Simulation summary

compound	system	functional	result
intermediate in the aqueous cleavage of the Si-C bond of Si(OSiH3)(OH)2-CH3 (a cluster model of a low-k organosilicate) by HF with H3O⁺	3 further explicit waters, etchant at 1 mol/L, its parts already together, associative path; at this point: adduct	ωB97M-V/SMD//B3LYP-D4	Si–C(leaving group) Wiberg bond index 0.80; intrinsic atomic orbital partial charge on the central silicon atom 1.84 e; IAO charge on the leaving C -0.92 e; Wiberg bond index (WBI) for the new Si-F bond 0.51
intermediate in the aqueous cleavage of the Si-C bond of Si(CH3)(OH)2-CH3 (a cluster model of a low-k organosilicate) by F⁻	3 further explicit waters, etchant at 1 mol/L, associative path; at this point: adduct	ωB97M-V/SMD//B3LYP-D4	Si–C(leaving group) Wiberg bond index 0.78; intrinsic atomic orbital partial charge on the central silicon atom 1.71 e; IAO charge on the leaving C -0.91 e; Wiberg bond index (WBI) for the new Si-F bond 0.42
intermediate in the aqueous cleavage of the Si-C bond of Si(OH)2F-CH2SiH3 (a cluster model of SiC or SiCO) by F⁻ with NH4⁺	3 further explicit waters, etchant at 1 mol/L, its parts already together, associative path; at this point: adduct	ωB97M-V/SMD//B3LYP-D4	Si–C(leaving group) Wiberg bond index 0.74; intrinsic atomic orbital partial charge on the central silicon atom 1.86 e; IAO charge on the leaving C -1.12 e
intermediate in the aqueous cleavage of the Si-C bond of Si(OH)F2-CH3 (a cluster model of a low-k organosilicate) by HF with H3O⁺	3 further explicit waters, etchant at 1 mol/L, its parts already together, associative path; at this point: adduct	ωB97M-V/SMD//B3LYP-D4	Si–C(leaving group) Wiberg bond index 0.79; intrinsic atomic orbital partial charge on the central silicon atom 1.92 e; IAO charge on the leaving C -0.94 e